Simulation summary

fully H-terminated diamond(111) (1 ML, one H per top-layer C), etch step (*C)3CH + NF2(g) → (*C)3C• + NHF2(g) (NF2• taking H), 0.88 nm² surface cell | HSE06-D3(BJ)//r2SCAN+rVV10 (remark: this method missed its lab check on barriers; semilocal DFT tends to lower or remove radicals' barriers) | ΔETS vs. isolated reactants 0.92 eV | backward barrier from the surface-bound products 0.15 eV